Calculations on Al0.75Sc0.25N (wurtzite), O content 6.25% of anion sites, compensating cation vacancies 2.08% of cation sites (no applied stress, one SQS realization with cell contents Al35Sc12N45O3) with PBEsol (remark: the same calculation in r2SCAN+rVV10 missed its lab check) yield a piezoelectric coupling coefficient k_t^2 of 15.7 %. Calculations on w-AlN:In with In at 16.7% of cation sites ((0001) film, 0% biaxial strain, one Al40In8N48 SQS) with PBEsol (remark: the same calculation in r2SCAN+rVV10 missed its lab check) yield a piezoelectric coupling coefficient k_t^2 of 5.9 %. Calculations on w-GaN:Sc with Sc at 8.33% of cation sites (no applied stress, one SQS realization with cell contents Ga44Sc4N48) with r2SCAN (remark: not checked against measurements) yield a piezoelectric coupling coefficient k_t^2 of 2.4 %. Calculations on zinc- and zirconium-codoped wurtzite AlN, with 16.7% and 16.7% of cation sites occupied, respectively ((0001) film, +3% biaxial strain, one Al32Zn8Zr8N48 SQS) with r2SCAN+rVV10 (remark: this method missed its lab check) yield a piezoelectric coupling coefficient k_t^2 of 23.1 %. Calculations on wurtzite AlN with In on 8.33% of the cation sites and La on 8.33% of the cation sites (stress-free, one quasi-random Al40In4La4N48 cell) with LDA (remark: the same calculation in r2SCAN+rVV10 missed its lab check) yield a piezoelectric coupling coefficient k_t^2 of 7.1 %. Calculations on Zr-doped wurtzite Al0.75Sc0.25N with Zr on 6.25% of cation sites and charge-compensating vacancies on 2.08% of cation sites ((0001) film, +1% biaxial strain, one Al32Sc12Zr3N48 SQS) with r2SCAN+rVV10 (remark: this method missed its lab check) yield a piezoelectric coupling coefficient k_t^2 of 23.4 %. Calculations on Ti-doped wurtzite Al0.67Sc0.33N with Ti on 18.8% of cation sites and charge-compensating vacancies on 6.25% of cation sites (no applied stress, one SQS realization with cell contents Al20Sc16Ti9N48) with r2SCAN (remark: the same calculation in r2SCAN+rVV10 missed its lab check) yield a piezoelectric coupling coefficient k_t^2 of 46.5 %. With LDA, we obtain for Zr-doped wurtzite AlN with Zr on 18.8% of cation sites and charge-compensating vacancies on 6.25% of cation sites (no applied stress, one SQS realization with cell contents Al36Zr9N48) (remark: the same calculation in r2SCAN+rVV10 missed its lab check) a piezoelectric coupling coefficient k_t^2 of 12.0 %.